Simulation summary

## cubic ZnS (F-43m) with Br at 6.25% of the S positions and a dopant density of 1.6 × 10²¹ /cm³, without spin-orbit coupling, periodic arrangement of neutral dopant atoms, undoped bulk r2SCAN cell dimensions
HSE06 on r²SCAN geometries results
remark: this method missed its lab check; the sampled k-points may miss some valleys
optical gap widening in a charged cell of the undoped host with as many extra electrons and a uniform positive background: 1.252 eV
optical effective mass of the undoped host with the same number of electrons added in a jellium background: 0.462 m_0
unscreened plasma energy ħω_p of the undoped host at the same electron density in jellium: 2.18 eV

## the second intermediate in the aqueous cleavage of the Si-Si bond of Si(SiH3)F2-SiH3 (a cluster model of silicon) by HF2⁻, 4 further explicit waters, etchant at 1 mol/L, associative path; at this point: adduct
ωB97M-V/SMD//B3LYP-D4 results
Wiberg bond order between the central Si and the leaving Si: 0.80
intrinsic atomic orbital partial charge on the central silicon atom: 1.37 e
IAO charge q(Si) of the leaving atom: 0.18 e

## bare Ir(111) substrate, ordered monolayer of the phosphonic acid C6H7O3P (R-PO(OH)2 → RPO3H* + ½ H2, R = phenyl)
r²SCAN+rVV10 on rev-vdW-DF2 geometries results
remark: this kind of calculation missed its lab check
molecular areal density of lowest energy per molecule (candidates 3.93, 4.49 and 5.24): 3.93 molecules/nm²

## the reaction Al(CH3CH(CH2)CH3)3* + CuI* → Al(CH3CH(CH2)CH3)3I* + Cu* on Al/Cu-terminated η2-CuAl(001) (axes b < c < a)
harmonic transition-state theory on rev-vdW-DF2 results
remark: this method missed its lab check on barriers; only an estimate, as no saddle converged
log10(k_rev/s⁻¹) at 300 °C, per site at unit coverages: 12.2

## amorphous phase of In-Ga-Zn-O with 1:3:6 cation stoichiometry, Ga atom (bonded to 4 O; 3.55 Å from the defect) at an O vacancy (charge 0; the missing O was bonded to 2 Ga and 1 Zn; nearest metals Ga at 1.5 Å, Ga at 1.6 Å, Zn at 2.4 Å, Ga at 3.3 Å and Zn at 3.5 Å)
r²SCAN results
remark: not checked against measurements; a learned potential made the glass; with the core hole its sign may differ
initial-state Ga 1s binding energy relative to the average for gallium in the defect-free film: -0.51 eV
Ga 1s BE shift (initial state only, same atom, defective minus pristine): 0.02 eV

## (0001)-oriented beta-Si₃N₄ with surface concentrations of 6.0 NH₂/nm2 and 6.0 NH/nm2, reaction N-SiH2(NEt2)* + N2H4 → N-SiH2(NHNH2)* + HNEt2 (co-reactant's ligand exchange; following N-H* + SiH2(NEt2)2 → N-SiH2(NEt2)* + HNEt2; the grafted Si is bonded to one NH of the surface), 1.50 nm² supercell
transition-state theory on rev-vdW-DF2//r²SCAN+rVV10 results
remark: r2SCAN+rVV10 missed its lab check on barriers
common logarithm of the reaction rate in s⁻¹ per open site under 1 Torr of reactant gas at 100 °C: -10.3
common logarithm of the reaction rate in s⁻¹ per open site under 1 Torr of reactant gas at 200 °C: -7.8
common logarithm of the reaction rate in s⁻¹ per open site under 1 Torr of reactant gas at 300 °C: -6.1
common logarithm of the reaction rate in s⁻¹ per open site under 1 Torr of reactant gas at 400 °C: -4.9
common logarithm of the rate coefficient in s⁻¹ for reaction from the adsorbed state at T = 100 °C: -4.4
common logarithm of the rate coefficient in s⁻¹ for reaction from the adsorbed state at T = 200 °C: -0.9

## alpha-alumina (R-3c, No. 167), Bi atom occupying an Al lattice site, charge -1, spin 1/2, about C3 symmetry, nucleus: O with 3 Al at 1.81 to 1.91 Å and 1 Bi at 2.14 Å, 2.14 Å from the atom with the most spin, mean of 3 alike
DD-PBE0 on HSE06 geometries results
isotropic part of the ¹⁷O hyperfine tensor: 1.27 MHz
uniaxial hyperfine constant b of the oxygen-17 nucleus (A∥ = a + 2b): -3.73 MHz
electric quadrupole interaction constant eQV_zz/h of O-17: -2.32 MHz
spin density integrated over the atom's Voronoi cell: 0.028 electrons

## a-InGaO (In:Ga = 2:1), O atom (bonded to 1 In and 2 Ga; 3.31 Å from the defect) at an O vacancy holding two H (charge 0; as two H on metals; the missing O was bonded to 1 In and 2 Ga; nearest metals Ga at 1.9 Å, Ga at 2.0 Å, In at 2.5 Å, In at 3.1 Å and In at 3.3 Å)
r²SCAN results
remark: not checked against measurements; a learned potential made the glass; with the core hole its sign may differ
initial-state O 1s binding energy relative to the average for oxygen in the defect-free film: 0.10 eV
O 1s BE shift (initial state only, same atom, defective minus pristine): 0.09 eV

## monoclinic HfO2 (P21/c), La on Hf's site next to Nb on Hf's site, charge 0, atom: O with 1 Nb at 1.87 Å, 1 Hf at 2.17 Å and 1 La at 2.32 Å, 1.9 Å from the defect
HSE06 ΔSCF on r²SCAN geometries results
remark: such values missed their lab check
O 1s core-level shift relative to the same site in the perfect crystal: 0.18 eV
O 1s BE shift referenced to the mean over O sites in the pristine host: -0.08 eV

## Ru(acac)2(CO)2 adsorbed on Ru(0001) precovered with 12.6 Si per nm², 1.59 nm² cell, acac: acetylacetonate
RPBE//rev-vdW-DF2 results
remark: the same calculation in rev-vdW-DF2 missed its lab check on clean surfaces; the surface itself rearranges; an adsorbed state may be short-lived; the layer has a lower arrangement that the search missed; the search may have missed a lower arrangement of the layer
binding energy to the surface (negative if bound): 0.66 eV
adsorption energy penalty vs. the clean surface (positive = weaker binding): 0.14 eV

## adatom-reconstructed clean Ge(111)-2×2, reaction AsH2C(CH3)3(g) → AsHC(CH3)3* + H* (dissociative adsorption; AsHC(CH3)3 goes to the Ge rest atom and H to the Ge adatom) at an adatom and the nearest rest atom (bare Ge and bare Ge), 1.66 nm² surface cell
rev-vdW-DF2//r²SCAN+rVV10 results
remark: r2SCAN+rVV10 missed its lab check on barriers
activation energy with respect to the adsorbed reactant: 0.13 eV
relative energy of the transition state (zero = separated reactants): -0.21 eV
barrier for the reverse reaction: 0.70 eV
energetic span δE, max(Ej − Ei) with state j after state i: 0.13 eV

## (OH + H)/Si(100)-(2×1) at one pair per dimer with all OH along the same edge of the row, reaction O-H* + Si2Cl6 → O-Si(SiCl3)Cl2* + HCl (first ligand exchange; SiCl3 = trichlorosilyl), 1.18 nm² supercell
rev-vdW-DF2//r²SCAN+rVV10 results
remark: not checked against measurements
E_ads before reaction (negative = bound): -0.63 eV
ΔE from infinitely separated reactants to infinitely separated products: -0.64 eV
reaction energy ΔE from non-interacting reactants to adsorbed products, desorption not included: -0.77 eV
gaseous product desorption energy: 0.14 eV

## Mo-site Mn at the commensurate tetragonal MoSi₂(110)/TiN(111) heterointerface, Ti-terminated on the TiN side, one solute atom per 0.71 nm², with TiN strained 0.9% and 0.6% to fit a 4:9 surface-cell match at 0.1° rotation
r²SCAN results
remark: not checked against measurements; an idealized interface, with no sites tried inside the TiN; the conductor would break within itself first
surface segregation energy from a substitutional site in bulk MoSi₂ to the TiN fracture surface (negative if favorable): 0.77 eV

## (101)-oriented α-cristobalite SiO₂ with a single-silanol surface concentration of 4.9 × 10¹⁴ cm⁻², C atom (in C4H10GaO3; bonded to 2 H, C and Ga) of the adsorbed product of the step O-GaEt2* + O3 → O-GaEt(OOOEt)* (earlier: GaEt3 binds at O-H and loses Et as C2H6), surface concentration Γ = 0.61 nm⁻²
PBEsol ΔSCF on r²SCAN+rVV10 geometries results
remark: its lab check passed, but had no case like this; the product may have lower forms
C 1s BE (vs. E_vac of the adsorbate-free surface, one-point calibration to experiment): 289.92 eV

## tetragonal SrTiO3 (I4/mcm), Mo on Ti's site, net spin 1 μB at charge +1 and 2 μB at charge 0
DD-r²SCAN results
remark: depends on the cell's size; may include a distortion of the host itself; such values missed their lab check
vertical defect-to-conduction-band transition energy, initial charge 0: 1.77 eV
vertical emission energy for radiative hole capture at charge state 0: 1.98 eV

## a-InZnO (In:Zn = 5:1), O atom (bonded to 3 In; to 4 In without the defect; 3.71 Å from the defect) at an O vacancy (charge +2; the missing O was bonded to 4 In; nearest metals In at 2.2 Å, In at 2.2 Å, In at 2.4 Å, In at 2.4 Å and In at 3.0 Å)
r²SCAN results
remark: not checked against measurements; a learned potential made the glass; without the cell's charged background, about 0.2 eV higher per unit of positive charge; with the core hole its sign may differ
initial-state O 1s binding energy relative to the average for oxygen in the defect-free film: 0.11 eV
O 1s BE shift (initial state only, same atom, defective minus pristine): 0.00 eV

## solid Er(C9H15O2)3(bipy) (C9H15O2 has SMILES CC(C)C(=O)C=C([O-])C(C)C), molecular solid crystallizing in P-1, primitive cell containing 4 formula units
rev-vdW-DF2 results
density: 1.406 g/cm^3

## intermediate complex in the ligand exchange HfF₄ + BCl₃ → HfClF₃ + BCl₂F in the gas phase, S = 0, new bonds formed and old bonds not yet broken
r²SCAN-D4//ωB97X-D3(BJ) results
remark: not checked against measurements
enthalpy at 298 K with respect to the infinitely separated reactants: -49.8 kJ/mol

## reaction of Ga(C₂H₅)(OH)₂ with H₂O to form Ga(OH)₃ and C₂H₆ in the gas phase
transition-state theory with Eckart tunneling on PBE0-D3(BJ)//ωB97X-D3(BJ) results
remark: the same calculation in ωB97M-V missed its lab check on rates
log10 of the high-pressure-limit rate constant (cm³ molecule⁻¹ s⁻¹) at 100 °C: -21.9
log10 of the high-pressure-limit rate constant (cm³ molecule⁻¹ s⁻¹) at 200 °C: -20.2
log10 of the high-pressure-limit rate constant (cm³ molecule⁻¹ s⁻¹) at 300 °C: -19.0
log10 of the high-pressure-limit rate constant (cm³ molecule⁻¹ s⁻¹) at 400 °C: -18.1

## reaction NiCl₂* → NiCl* + Cl* on Ni/Si-terminated NiSi(111) precovered with 6.9 Cl per nm², surface cell area 1.16 nm²
rev-vdW-DF2 results
remark: the saddle has no imaginary mode on a rigid slab; the layer rearranges into a higher form than its reference, and a lower one may exist
TS Ni···Cl distance (bond cleavage): 3.33 Å
net QTAIM charge on the adsorbate in the transition state: -1.39 e
zero-point energy contribution to the forward activation barrier: -0.01 eV

## Mo(110) slab with a p(2×1) array of O adatoms in threefold-coordinated hollows (½ monolayer), surface Mo atom (bonded to O and 10 Mo, and to C of the adsorbate; 1.1 Å below the adsorbate-free surface's top heavy atom) beside intact adsorbed tricarbonyl(1,3-cyclohexadiene)ruthenium, surface concentration Γ = 0.89 nm⁻²
r²SCAN ΔSCF on r²SCAN+rVV10 geometries results
remark: its lab check passed, but had no case like this; a bond of the surface opens
EB(Mo 3d5/2) (EF = 0, calibrated to one experimental line): 227.92 eV
Mo 3d5/2 binding energy shift relative to the substrate peak: 0.02 eV
initial-state component of the Mo 3d5/2 binding energy shift with respect to the substrate line: 0.11 eV
final-state contribution to the Mo 3d5/2 core-level shift relative to the substrate peak: -0.09 eV

## amorphous Ga-Zn oxide (Ga:Zn = 1:5), Zn atom (bonded to 4 O at 1.91 to 2.16 Å), defect-free, quenched sample 3
r²SCAN results
remark: such values missed their lab check; a learned potential made the glass
⁶⁷Zn NQCC (C_Q): 20.9 MHz
EFG asymmetry parameter η: 0.79

## amorphous In-Ga oxide (In:Ga = 1:5), Ga atom (bonded to 5 O; 3.30 Å from the defect) at an O vacancy (charge +2; the missing O was bonded to 3 Ga; nearest metals Ga at 1.8 Å, Ga at 1.9 Å, Ga at 3.3 Å, Ga at 3.5 Å and Ga at 3.6 Å)
LAK on r²SCAN geometries results
remark: such values missed their lab check; a learned potential made the glass; includes a lasting rearrangement of the glass; the sign means little, as η is near 1
C_Q (e²qQ/h) of ⁷¹Ga: 12.2 MHz

## (001)-oriented polar orthorhombic ZrO₂ (space group Pca2_1) between short-circuited oxygen-terminated IrO₂(100) electrodes, 8 cation planes thick, rutile IrO2 strained to fit the film, single domain, polarization counted from cubic fluorite, polarized from bottom to top, with one O moved from the film's outermost layer into the electrode at the top interface, one per 80 Å², neutral cell
spin-polarized r²SCAN+rVV10 on geometries relaxed without spin results
remark: the same calculation in r2SCAN+rVV10 missed its lab check; an electrode reconstructed; the film didn't stay uniform, so its phase and any polarization are only the starting ones
energy cost of moving the O atom from the film into the electrode: 5.91 eV